Simulation summary

| Formula | Space group | Method | Remark | Bulk modulus B [GPa] |
|---|---|---|---|---|
| FeRhAsBi | P3m1 | PET-OMat-S (machine-learned potential) | not the ground state | 71 |